Simulation summary

Task: estimate the GW (G₀W₀@PBEsol) result for orthorhombic FeS2 ((001)-plane biaxial strain: -1.5%) (remark: doubtful: the step to a band edge, which was taken from another method's bands, may not hold here).
Answer: calculated electronic band gap 0.7 eV

Q: What does revPBE give for ScNbSn4 (space group F222, no. 22) (+3% biaxial (010) strain at constant perpendicular cell length)?
A: The calculated electronic band gap is 0.0 eV.

Task: estimate the DFT-HSE06 result for K3NaLi4S4 (space group P-43m).
Answer: calculated electronic band gap 3.7 eV

Task: estimate the DFT-PBE result for cubic diamond (C).
Answer: calculated electronic band gap 4.1 eV
Measurements on it find a band gap of 5.45 eV (diamond).

Task: estimate the HSE06@PBE result for AgAlSeTe (space group Cc, no. 9) ((001)-plane biaxial strain: -3.6%).
Answer: calculated electronic band gap 2.0 eV

Task: estimate the DFT-r2SCAN result for a freestanding sheet of BiIn3Se2Te4.
Answer: calculated electronic band gap 0.7 eV

Task: estimate the B3LYP result for Li2AsBiO6 (space group R3, no. 146).
Answer: calculated electronic band gap 3.4 eV

Q: What does PBE+D3 give for cinnabar-type HgSe (+1% biaxial (0001) strain at constant perpendicular cell length)?
A: The calculated electronic band gap is 0.6 eV.
In experiments on unstrained HgSe (F-43m), the band gap is 0.0 eV (zero-gap material).